Task: estimate the harmonic transition-state theory on RPBE//rev-vdW-DF2 result for the reaction Ru(dmpd)2* + O* → Ru(CH3C(CH2)CHC(CH2)CH2)(dmpd)* + OH* on Ru(10-15) precovered with 5.9 O per nm² (1.69 nm² cell, dmpd: 2,4-dimethylpentadienyl) (remark: the layer rearranges into a higher form than its reference, and a lower one may exist; the search may have missed a lower arrangement of the layer; may be too fast, as any rise to the separated fragments isn't counted).
Answer: log10 of the forward rate constant in s⁻¹ at 200 °C, per site at unit coverages 2.1, log10 of the forward rate constant in s⁻¹ at 300 °C, per site at unit coverages 4.0 and log10 of the forward rate constant in s⁻¹ at 400 °C, per site at unit coverages 5.4

Task: estimate the ωB97M-V/SMD//B3LYP-D4 with 12 explicit outer waters and a learned potential's vibrations result for the aqueous conversion of [Zr(C6H5O7)(OH)2(H2O)2]⁻ (capped trigonal prismatic, singlet, ligand bound by 1 alcohol O and 2 carboxyl O, protonated at carboxyl O) to [Zr(C6H5O7)(OH)2(H2O)]⁻ (octahedral, singlet, ligand bound by 1 alcohol O and 2 carboxyl O, protonated at carboxyl O) (balanced by liquid water; ligand, in any protonation state: citrate) (remark: not checked against measurements; unsure by about 10 kJ/mol).
Answer: ΔG⦵ at 25 °C 19.0 kJ/mol

Q: What does LC-ωPBE-D3(BJ)/SMD//B3LYP-D4 give for NH2OH + Si(OH)3(GeH3) → Si(OH)3(ONH2) + GeH4 (in water) (1 M undissociated species in pure water, implicit solvent only) (remark: checked against only a few measurements)?
A: The free energy of reaction ΔG_r (T = 25 °C) is -87.4 kJ/mol.

Q: What does rev-vdW-DF2 give for the reaction Ni(EtCp)2* → Ni(cyclo[C(CHCH3)CHCHCHCH])(EtCp)* + H* on Ni/Si-terminated NiSi(111) precovered with 7.8 Ni per nm² (supercell area of 1.54 nm²) (remark: this method missed its lab check on clean surfaces' barriers; the clean surface was searched harder than the layer; it binds differently on the clean surface)?
A: The coverage-induced shift of the transition-state energy from its clean-surface value, both relative to the gas phase is -0.60 eV.

Q: What does r2SCAN on HSE06 geometries give for Mg_Ga-Cd_Ga in zinc-blende GaP in F-43m, cubic (charge -1, spin 1/2, about Cs symmetry, nucleus: Ga with 4 P at 2.30 to 2.37 Å, 2.3 Å from the atom with the most spin, mean of 2 alike)?
A: The local spin population from Voronoi analysis is -0.001 electrons.

Q: What does PBEsol give for Ar solute substituting for Nb at the screw dislocation with Burgers vector 1/2⟨111⟩ in Nb in Im-3m, cubic (1/2⟨111⟩ dislocation, line along ⟨111⟩, one defect every 8.5 Å along the dislocation)?
A: The shortest bond length of Ar at the dislocation core is 2.64 Å, the Loewdin partial charge of the argon atom at the dislocation core is 0.42 e, the distance r from the core center, most stable site is 1.0 Å and the Voronoi excess volume of its most favourable core site before segregation is 2.8 %.

Q: What does r2SCAN+rVV10 give for HNMe2 adsorbed on bare zinc-blende ZnS(110) (coverage 0.82 per nm², intact)?
A: The shortest N_ads–Zn_surf bond distance is 2.10 Å, the largest C-N bond length change upon adsorption is 0.021 Å and the largest C-H bond length change upon adsorption is -0.014 Å.

Q: What does HSE06 give for B on Al's site next to S on N's site in wurtzite AlN in P63mc (in its lowest form at each charge) (remark: not checked against measurements)?
A: The (+1/-1) charge transition level above the VBM at -1.5% hydrostatic volume change is 5.166 eV, the (+1/-1) charge transition level above the VBM at +1.5% hydrostatic volume change is 5.071 eV, the Fermi level above E_V at which the stable charge state changes between +1 and -1, with -2% biaxial strain in the (001) plane is 5.350 eV, the Fermi level above E_V at which the stable charge state changes between +1 and -1, with +2% biaxial strain in the (001) plane is 4.861 eV, the thermodynamic transition level (+1/-1) relative to the valence band maximum, uniaxial stress along [100] giving -1% strain, energetically preferred orientation is 5.145 eV and the thermodynamic transition level (+1/-1) relative to the valence band maximum, uniaxial stress along [100] giving +1% strain, energetically preferred orientation is 5.062 eV.

Q: What does PBEsol give for the band of the bend of OH bonded to two Hf (the highest in wavenumber of 3 such; one mode per cell) at the reacting site after the step O-H* + Si2Cl6 → O-Si(SiCl3)Cl2* + HCl (SiCl3 = trichlorosilyl) on hydroxylated monoclinic HfO2(-111) with terminal and bridging OH densities of 2.3 and 2.3 nm⁻² respectively (1.3 nm² surface cell) (remark: not checked against measurements; the product may have lower forms)?
A: The surface-normal component of the infrared intensity per cell is 1.5 km/mol.

Task: estimate the r2SCAN+rVV10 result for the reaction (O)2SiHCl* + H2O → (O)2SiH(OH)* + HCl (co-reactant's ligand exchange; following O-H* + SiHCl3 → O-SiHCl2* + HCl and then O-H* + O-SiHCl2* → (O)2SiHCl* + HCl; the grafted Si is bonded to two O of the surface) on a-SiO2 (4.1 OH/nm²) (cell area 1.45 nm²) (remark: one patch of a glass that a learned potential made).
Answer: ZPE correction to E_ads (before reaction) 0.09 eV and change in zero-point energy from isolated reactants to isolated products -0.04 eV

Q: What does DD-r2SCAN give for V_As-O_As in zinc-blende GaAs in F-43m, cubic (μ_tot(q = 0) = 0 μB, μ_tot(q = -1) = 1 μB) (remark: one charge is never the lowest (negative U); the same atoms are lower as another defect)?
A: The charge-state transition level (0/-1) referenced to the VBM is 1.15 eV and the charge-state transition level (0/-1) under the CBM is 0.20 eV.

Task: estimate the LAK result for F substituting for O in a TiN(001)/monoclinic HfO2(010)/TiN(001) stack carrying 3.7 extra O atoms per nm² (in monoclinic HfO2, 4.7 Å from the outermost electrode layer at interface 1, site with 3 Hf nearest neighbours, areal density 9.4×10¹³ cm⁻²) (remark: one site in one model).
Answer: Bader electron transfer from the defect to the electrode 0.69 and Bader charge of the F atom -0.80 e

Q: What does HSE06 give for the Co_Ga defect in InGaZnO4 in P2/m, monoclinic (Ga and Zn ordered in rows, charge -1, spin 3/2, about Cs symmetry, nucleus: O with 1 Ga at 1.85 Å, 2 Zn at 1.96 Å and 1 Co at 2.26 Å, 2.26 Å from the atom with the most spin)?
A: The isotropic ¹⁷O HFCC is -8.77 MHz, the electron–nuclear dipolar coupling constant T for ¹⁷O (A∥ = A_iso + 2T) is -2.56 MHz, the e²qQ/h for ¹⁷O is 3.54 MHz, the asymmetry parameter η is 0.71, the local spin population from Voronoi analysis is 0.030 electrons and the s-projected spin magnetization within the atom's PAW sphere is 0.003 electrons.

Q: What does r²SCAN give for Si-site B impurity at the Lomer edge dislocation with C core in SiC in F-43m, cubic (Burgers vector 1/2⟨110⟩, line along ⟨110⟩, glide plane (001), core structure: 5/7 ring, one defect per 12.3 Å of line) (remark: this method missed its lab check in Si; the crystal between the cell's cores is strongly sheared)?
A: The E_b to the dislocation (E_b > 0 attractive), E_F − E_VBM = 0.34 eV is 1.82 eV and the E_b to the dislocation (E_b > 0 attractive), E_F − E_VBM = 1.66 eV is 1.06 eV.

Task: estimate the transition-state theory on rev-vdW-DF2//r2SCAN+rVV10 result for the reaction SiH2CH3* → SiH(CH3)* + H* (decomposition of an adsorbed fragment; the group's H moves to a surface Ge atom that is two bonds from its site, and its Si atom bonds to a surface Ge atom that is two bonds from its site) at the two atoms of one dimer (Ge-SiH2CH3 and Ge-H) on clean Ge(001)-(2×1) apart from the reaction site (2.56 nm² supercell) (remark: r2SCAN+rVV10 missed its lab check on barriers; may be too high, as neighbouring dimers tilt alike at a saddle).
Answer: log10 k (k in s⁻¹) at 300 °C 4.3, log10 k (k in s⁻¹) at 400 °C 5.4 and log10 k (k in s⁻¹) at 500 °C 6.3

Q: What does RPBE-D3//r2SCAN+rVV10 give for C5H5N on a pristine GaSb(110) surface (molecular adsorption, coverage 0.63 nm⁻²) (remark: the same calculation in r2SCAN+rVV10 missed its lab check)?
A: The binding energy to the surface (negative if bound) is -0.97 eV.

Task: estimate the r2SCAN on r2SCAN+rVV10 geometries result for a surface O atom (bonded to In, and to C of the adsorbate; 1.0 Å above the adsorbate-free surface's top heavy atom) beside intact adsorbed HCOOH on clean bixbyite In2O3(111) surface (surface coverage 0.56 nm⁻²) (remark: at best metastable, as a reacted form is lower; a bond of the surface opens).
Answer: ground-state Bader charge of O -1.24 e and atoms-in-molecules (AIM) charge on O with the core vacancy present and its charge counted -0.72 e

Task: estimate the r2SCAN+rVV10 result for a C atom (in C3H9Si; bonded to 3 H and Si; one of 3 alike) of reacted SiMe3Cl (split into C3H9Si (on O) and Cl (on La)) on hydroxylated (0001) surface of hexagonal La2O3 with 10.0 OH groups per nm² (surface coverage 0.83 nm⁻²) (remark: one of several forms of this termination; the surface is metastable, as it has a lower form; other products may be lower).
Answer: shortest C–H bond length 1.09 Å, longest C-H bond distance 1.10 Å, bond length d(C-Si) 1.88 Å and height relative to the topmost heavy atom of the surface before adsorption 1.6 Å

Task: estimate the r2SCAN+rVV10 result for the band of the O-H stretch of hydrogen-bonded OH bonded to two Al and Ti (the lower in wavenumber of 2 such; one mode per cell) at the reacting site after the step O-SiMe3* + TiCl4 → O-TiCl3* + SiMe3Cl (earlier: SiMe3(NMe2) binds at O-H and loses NMe2 as HNMe2) on hydroxylated α-Al2O3(0001) surface with 15.3 bridging OH groups per nm² (1.4 nm² surface cell) (remark: not checked against measurements; the product may have lower forms).
Answer: surface-normal component of the infrared intensity per cell 3.7 km/mol

Task: estimate the HSE06 result for Cr on Hf's site in HfZrO4 in Pc (polar orthorhombic phase, Hf and Zr in alternate (001) planes, charge +1, spin 1/2, about C1 symmetry, nucleus: O with 1 Cr at 1.86 Å and 2 Zr at 2.10 to 2.21 Å, 1.86 Å from the atom with the most spin) (remark: may be spin-contaminated).
Answer: oxygen-17 hyperfine interaction tensor eigenvalue closest to zero 4.44 MHz, oxygen-17 hyperfine interaction tensor eigenvalue with the middle absolute value 15.6 MHz, principal component of A(¹⁷O) with the largest absolute value -18.2 MHz and core contribution to the ¹⁷O Fermi contact term 2.29 MHz

Task: estimate the LAK on r2SCAN geometries result for an O atom (neighbours Zn at 1.92 Å (which has 4 O), In at 2.08 Å (5 O), In at 2.26 Å (6 O); 2.75 Å from the defect) at an O vacancy with one H 2.6 Å away (charge 0; as H on metal; the missing O was bonded to 3 In; the metals nearest to the vacant site are In at 2.0 Å, In at 2.1 Å, In at 2.3 Å, Zn at 3.3 Å and Zn at 3.3 Å) in a-In-Zn-O (cation ratio In:Zn = 5:1) (remark: not checked against measurements; a learned potential made the glass; it may ionize in a larger cell; this form is never the stable one in HSE06).
Answer: ¹⁷O Fermi contact term -50.4 MHz, ¹⁷O HFC tensor principal value of least magnitude -39.5 MHz, ¹⁷O HFC tensor principal value of intermediate magnitude -39.8 MHz and principal value of A(¹⁷O) with the largest magnitude -71.9 MHz

Q: What does r²SCAN give for tetragonal MoSi2(110) ∥ Ru(0001) coincidence interface with Al on an Mo site (1 solute per 1.24 nm², 7:19 surface unit cell match, twist angle 4.2°, Ru strain 1.6% and 1.3%) (remark: this method missed its lab check; an idealized interface, with no sites tried inside the Ru; a lower structure may exist; a lower, rearranged form isn't counted; the conductor would break within itself first)?
A: The change in ideal work of separation per segregant atom, Rice-Wang thermodynamic model, segregant on the Ru fracture surface (negative if embrittling) is -0.54 eV and the segregation-induced change in ideal work of fracture per unit area, solute ending up on the Ru fracture surface is -0.07 J/m².

Q: What does DD-r2SCAN give for interstitial C next to interstitial H in C in Fd-3m (net spin 1 μB at charge 0 and 0 μB at charge -1) (remark: such values missed their lab check)?
A: The vertical PL energy, conduction band electron captured by the defect at q = 0 is 1.04 eV, the vertical optical transition energy for electron ionization at q = -1 is 1.17 eV, the photon energy of vertical emission on hole capture at charge -1, if radiative is 4.42 eV and the vertical photoionisation energy for hole release from charge state 0 is 4.55 eV.

Task: estimate the r2SCAN molecular dynamics result for the recoil ejection of Cl from the surface of Si0.5Ge0.5(100) (2×1), H-capped on every dimer atom, with 4.9 nm⁻² of the H exchanged for Cl (1.22 nm² slab at 0 K, outermost Cl launched along the outward normal, 1 bond to substrate Ge) (remark: not checked against measurements).
Answer: minimum recoil energy for ejection 3.92 eV and ratio of threshold recoil energy to frozen-atom removal energy 1.09

Task: estimate the harmonic transition-state theory on RPBE//rev-vdW-DF2 result for HCHO* → HCO* + H* on Ir(100).
Answer: decadic logarithm of the forward rate coefficient in s⁻¹ at 200 °C 13.0, decadic logarithm of the forward rate coefficient in s⁻¹ at 300 °C 13.1, decadic logarithm of the forward rate coefficient in s⁻¹ at 400 °C 13.1, log10(k_rev/s⁻¹) at 300 °C, per site at unit coverages 6.1 and log10 of the probability of reaction per surface impingement from the gas at 300 °C -0.1

Task: estimate the LAK on r2SCAN geometries result for an O atom (bonded to 2 In and 2 Zn; 3.62 Å from the defect) at interstitial H (charge +1; as a hydroxyl; nearest metals Zn at 2.3 Å, Zn at 2.4 Å, Zn at 2.5 Å, In at 2.6 Å and Zn at 2.7 Å) in a-In-Zn-O (cation ratio In:Zn = 1:2) (remark: such values missed their lab check; a learned potential made the glass; includes a lasting rearrangement of the glass).
Answer: ¹⁷O quadrupolar coupling constant C_Q -3.06 MHz

Q: What does r2SCAN ΔSCF give for an O atom (neighbours Ga at 1.85 Å (which has 4 O), Ga at 1.86 Å (4 O), Zn at 2.03 Å (4 O); 3.43 Å from the defect) at an O vacancy (charge 0; the missing O was bonded to 1 In, 1 Ga and 1 Zn; nearest metals In at 1.3 Å, Ga at 1.7 Å, Zn at 3.2 Å, In at 3.4 Å and Zn at 3.5 Å) in amorphous In-Ga-Zn oxide (In:Ga:Zn = 1:2:1) (remark: not checked against measurements; a learned potential made the glass; includes a lasting rearrangement of the glass)?
A: The ΔE_B(O 1s) with respect to the pristine-film O average is 0.20 eV.

Q: What does r2SCAN+rVV10 give for the etch step (*N)(*O)2Si(OH) + H2O(g) + H2O(g) → (*N)(*O)Si(OH)2 + *OH + H2O(g) (H2O breaking the Si-O back bond, with a second H2O as the proton's relay) on amorphous Si2N2O with 1.7 NH2, 3.4 OH and 3.4 NH per nm² (at the Si that starts bonded to O at 1.62, O at 1.63, O at 1.63 and N at 1.71 Å, whose 1.63 Å bond breaks, 1.18 nm² cell) (remark: not checked against measurements; a better way to the gas may need less; its edge-sharing tetrahedra may be unusually reactive; one patch of a glass that a learned potential made; one site of one small amorphous model; the surface is metastable, as it has a lower form)?
A: The energy required to desorb the volatile reaction product is 1.08 eV.

Task: estimate the HSE06 result for C on O's site with added H near the interface of amorphous Al2O3 on bixbyite In2O3(001) (6.2 Å into the bixbyite In2O3 from interface 1) (remark: one site in one model; this method missed its lab check).
Answer: isotropic C-13 hyperfine coupling of the atom with the largest spin density, charge state +4 83.6 MHz

Q: What does PBEsol (partly with r2SCAN force constants) + T-matrix and Boltzmann transport give for the Ag_Zn defect in wurtzite ZnO in P63mc, hexagonal (charge state -1, free-carrier scattering neglected, defect concentration 1 × 10²⁰ cm⁻³, T = 300 K, RTA) (remark: the same calculation in r2SCAN missed its lab check on dopants that give free carriers; the defect's scattering is probably a little low; rough, as an atom is too loosely held to be harmonic)?
A: The ν at 50% cumulative κ_L is 2.5 THz and the MFP below which phonons contribute 50% of the lattice thermal conductivity is 46 nm.

Task: estimate the transition-state theory on HSE06-D3(BJ)//r2SCAN+rVV10 result for the etch step *Mg + *OH + HF(g) → *Mg-F + H2O(g) (HF turning OH into H2O) on MgO(111) hydroxylated with 13.1 bridging OH nm⁻² (cell area 0.91 nm²) (remark: not checked against measurements; the saddle may be that of another motion).
Answer: common logarithm of the rate in s⁻¹ per empty site for crossing the barrier from the gas at 1 Torr and 250 °C 0.0, common logarithm of the rate in s⁻¹ per empty site for crossing the barrier from the gas at 1 Torr and 600 °C 1.4, log₁₀ of the surface reaction rate constant k (s⁻¹) from the adsorbed state at 25 °C -6.6, log₁₀ of the surface reaction rate constant k (s⁻¹) from the adsorbed state at 250 °C 2.0 and log₁₀ of the surface reaction rate constant k (s⁻¹) from the adsorbed state at 600 °C 6.5

Q: What does r2SCAN-D4/SMD//B3LYP-D4 with no outer waters give for the aqueous equilibrium [Ce(H2O)8]³⁺ + H2NSO3⁻ ⇌ [Ce(H2NSO3)(H2O)8]²⁺ (ligand, in any protonation state: sulfamate) (remark: the same calculation in ωB97M-V/SMD missed its lab check; the method's mean absolute error on like measurements is 10.1 log units; Ce's f orbital was held fixed, which can move it by several kJ/mol)?
A: The log₁₀ K_bind (25 °C) is 2.6.